Simulation summary

crystal	symmetry	theory	E_form [eV atom⁻¹]
GdPtHgAg	F-43m, cubic	PET-OMat-S (machine-learned potential)	-0.5